Calculated properties

Co2HfSi2 [I4/mmm], Re substituting for Si, 1 in 10
functional: DFT-r2SCAN
density of states N(E) averaged over approximately E_F ± 0.4 eV: 0.561 states/eV per atom

SrZn₃Ga₂ [P6/mmm]
functional: DFT-r2SCAN
density of states N(E) averaged over approximately E_F ± 0.4 eV: 0.302 states/eV per atom

CaSb₂ [Fddd], Bi-on-Sb substitution (next to 4 Ca and 8 Sb), 1 out of 16
functional: DFT-r2SCAN
remark: doubtful
density of states N(E) averaged over approximately E_F ± 0.4 eV: 0.281 states/eV per atom

UFe₂P₂ [I4/mmm]
functional: DFT-r2SCAN
remark: doubtful
density of states N(E) averaged over approximately E_F ± 0.4 eV: 0.668 states/eV per atom
spin polarization P close to the Fermi level: -42.30 %
largest on-site spin moment: 2.144 μ_B

ZrCuAl [P6̄m2]
functional: SOGGA
density of states N(E) averaged over approximately E_F ± 0.4 eV: 0.613 states/eV per atom

HfNbNiSi2 [C2/m], Mn substituting for Ni, 1 in 6
functional: DFT-PBEsol
density of states N(E) averaged over approximately E_F ± 0.4 eV: 0.530 states/eV per atom

Ca₄GaP [P4/mmm]
functional: DFT-PBEsol
density of states N(E) averaged over approximately E_F ± 0.4 eV: 0.505 states/eV per atom

URuB₄ [Cmmm]
functional: DFT-r2SCAN
density of states N(E) averaged over approximately E_F ± 0.4 eV: 0.836 states/eV per atom

Y₄Pd₃Cu [Pmm2], Sc-on-Y substitution (next to 7 Pd), 1 out of 16
functional: DFT-HSE06
density of states N(E) averaged over approximately E_F ± 0.4 eV: 0.545 states/eV per atom

La₃SnO₃ [P1̄]
functional: OFR2
remark: doubtful
density of states N(E) averaged over approximately E_F ± 0.4 eV: 0.221 states/eV per atom

Ca2Pt3InGa4 [P-4m2]
functional: HLE17
density of states N(E) averaged over approximately E_F ± 0.4 eV: 0.453 states/eV per atom

Sc₂Ge₃Te₆ [Cm]
functional: rVV10
remark: doubtful: it relaxed to a cell whose proportions differ from the given one's by over 8%
density of states N(E) averaged over approximately E_F ± 0.4 eV: 0.254 states/eV per atom

A15 Nb₃Si [Pm3̄n], Pt-on-Si substitution, 1 out of 8
functional: DFT-PBEsol
density of states N(E) averaged over approximately E_F ± 0.4 eV: 0.976 states/eV per atom

Ni₂B [I4/mcm], Sb-on-Ni substitution, 1 out of 16
functional: HSE12
density of states N(E) averaged over approximately E_F ± 0.4 eV: 0.236 states/eV per atom

A15 Mo₃Si, Fe-on-Si substitution, 1 out of 8
functional: HSE12
density of states N(E) averaged over approximately E_F ± 0.4 eV: 0.367 states/eV per atom
spin polarization P close to the Fermi level: -4.44 %
total spin magnetic moment of the cell: 3.604 μ_B
largest on-site spin moment: 3.475 μ_B

ordered SnSi₂.₅Ge₀.₅C₃ [Cm], Ga-on-Si substitution (site 2 of 5), 6.67% Ga-doped
functional: optB88-vdW
density of states N(E) averaged over approximately E_F ± 0.4 eV: 0.077 states/eV per atom